{"compound": "(010)-oriented NaO₂Br surface", "space_group": "P2₁/c", "system": "17.0 Å film", "method": "DFT-PBEsol", "γ_surf [J m-2]": 0.17}
{"compound": "WTaS₂Se₂", "space_group": "R3m", "system": "Br_{Se} (next to 3 W), 1 in 8", "method": "TM", "remark": "doubtful: it includes the strain energy of another functional's geometry", "substitution energy E_sub [eV]": 0.93}